Calculated properties

cyclo[CCCHCH2CHCCHCH]* → CCHCH2CHCCHCHC* on Pt(111) was studied in r2SCAN+rVV10//rev-vdW-DF2 (remark: the same calculation in rev-vdW-DF2 missed its lab check), where its activation barrier relative to the adsorbed reactant equals 1.03 eV.

Within r²SCAN, a Zn atom (bonded to 4 O; 2.62 Å from the defect) at interstitial H (charge +1; as a hydroxyl; nearest metals Zn at 2.4 Å, Zn at 2.5 Å, Zn at 2.5 Å, Zn at 2.6 Å and In at 2.7 Å) in a-InZnO (In:Zn = 1:5) (remark: not checked against measurements; a learned potential made the glass; without the cell's charged background, about 0.2 eV higher per unit of positive charge; with the core hole its sign may differ) is found to have an initial-state Zn 1s core-level shift (CLS) from the mean Zn binding energy in the defect-free film of 0.08 eV and an initial-state Zn 1s core-level binding energy shift relative to the same atom in the defect-free structure of 0.10 eV.

Within PBEsol on HSE06 geometries, the Ca(Al)–C(O) center in α-aluminum oxide (charge 0, spin 1/2, about C1 symmetry, nucleus: Ca with 5 O at 2.10 to 2.48 Å and 1 C at 2.31 Å, part of the defect, 2.31 Å from the atom with the most spin) (remark: this charge is never the stable one) is found to have a ⁴³Ca quadrupolar coupling constant CQ of -5.27 MHz and a ∫(ρ↑ − ρ↓) dV over the atom's Voronoi cell of 0.010 electrons.

Within harmonic transition-state theory on RPBE//rev-vdW-DF2, the reaction Mo(C6H6)* → Mo(cyclo[CCHCHCHCHCH])* + H* on Si-terminated Mo5Si3(110) is found to have a log10 of the forward rate constant in s⁻¹ at 200 °C of -5.3, a log10 of the forward rate constant in s⁻¹ at 300 °C of -2.2, a log10 of the forward rate constant in s⁻¹ at 400 °C of 0.0 and a log10 of the backward rate constant in site⁻¹ s⁻¹ at 300 °C and unit coverages of 5.7.

Within RPBE//rev-vdW-DF2, the reaction MoOF4(g) + 5/3 CH3CH(CH3)OH(g) → Mo(s) + 3/2 CH3C(CH3)O(g) + 1/2 CO2(g) + 1/6 H2O(g) + 4 HF(g) (remark: this method missed its lab check, putting depositions too far uphill) is found to have a reaction energy (electronic) of 2.72 eV, a reaction free energy at 200 °C with each gas at 1 bar of 0.10 eV, a reaction free energy at 300 °C with each gas at 1 bar of -0.40 eV and a reaction free energy at 400 °C with each gas at 1 bar of -0.91 eV.

The Hf(Si)–Hf(Si) center in beta-silicon nitride (most stable geometry for each charge state) was studied in HSE06 (remark: the supercell may bias an open shell's anisotropy; not checked against measurements), where its (0/-1) charge transition level above the VBM at -1.5% hydrostatic volume change equals 4.180 eV, its (0/-1) charge transition level above the VBM at +1.5% hydrostatic volume change equals 4.095 eV, its thermodynamic transition level ε(0/-1) relative to the valence band maximum under -2% biaxial strain in the (001) plane equals 4.227 eV, its thermodynamic transition level ε(0/-1) relative to the valence band maximum under +2% biaxial strain in the (001) plane equals 4.111 eV, its ε(0/-1) − E_VBM for the lowest-energy orientation under [100] uniaxial stress at -1% strain equals 4.126 eV and its ε(0/-1) − E_VBM for the lowest-energy orientation under [100] uniaxial stress at +1% strain equals 4.136 eV.

Within r²SCAN, an O atom (bonded to 1 Ga and 2 Zn; 2.90 Å from the defect) at an O vacancy (charge 0; the missing O was bonded to 1 Ga and 2 Zn; nearest metals Zn at 1.3 Å, Ga at 1.6 Å, Zn at 1.7 Å, Zn at 3.4 Å and Ga at 3.5 Å) in a-GaZnO (Ga:Zn = 1:2) (remark: such values missed their lab check; a learned potential made the glass) is found to have a ¹⁷O QCC (C_Q) of -3.33 MHz and an electric-field-gradient (EFG) asymmetry η of 0.86.

Within r2SCAN+rVV10, trisilylamine adsorbed on bare Ti(0001) (coverage 0.84 per nm², reacted: split into Si3NH3 (on Ti) and 6 × H (on Ti), 6 Si-H bonds opened) (remark: this method missed its lab check; may include a change of the slab's magnetic state; the slab's magnetism is unchecked; the slab's magnetism is probably much exaggerated) is found to have a reactive adsorption energy relative to the gas-phase molecule (negative = exothermic) of -9.65 eV.